Calculated properties

- the reaction BHOC(CH3)(CHC(CH3)(O))* → BOC(CH3)(CHC(CH3)(O))* + H* on Mo(321): optB88-vdW//rev-vdW-DF2 (remark: the same calculation in rev-vdW-DF2 missed its lab check) activation energy from the adsorbed reactant 0.23 eV
- the reaction CH2CCH* → CH2C* + CH* on Ru(0001): rev-vdW-DF2 (remark: this method missed its lab check) activation energy from the adsorbed reactant 0.78 eV
- the reaction B2* → 2 B* on Rh(211): optB88-vdW//rev-vdW-DF2 (remark: the same calculation in rev-vdW-DF2 missed its lab check) activation energy from the adsorbed reactant 0.43 eV
- cyclo[C(CHCH)CHCHCHCH]* → cyclo[C(CHCH)CCHCHCH]* + H* on Ir(211): RPBE//rev-vdW-DF2 activation energy from the adsorbed reactant 1.20 eV